| compound | space group | case | functional | remark | r2SCAN final-state (FS) energy of H₂ split into neighbouring adsorbates [eV] |
|---|---|---|---|---|---|
| hexagonal gadolinium cobalt aluminum silicide (Gd₃CoAl₃Si₂) | P-62m | (10-10)-oriented surface | r²SCAN | on (10−10), next to Al, Gd and Si | -1.10 |
| tetragonal scandium tantalum cobalt boride (Sc₂TaCo₅B₂) | P4/mbm | (201)-oriented surface | r²SCAN | on the TaCo2 side of (201), next to Co, Sc and Ta | -1.79 |
| Sc3InN2 | P63/mmc | (0001) surface | r²SCAN | on the Sc side of (0001), next to Sc | -2.41 |
| rhombohedral scandium magnesium oxide (Sc₂MgO) | R-3m | (10-14)-oriented surface | r²SCAN | on (10−14), nearest to Sc | -1.55 |